Calculated properties

When orthorhombic Cs1 Ge2 K2 Li1 Si2(101) surface in Pnma is calculated with r²SCAN (remark: may be polar), the surface energy γ is 0.33 J/m².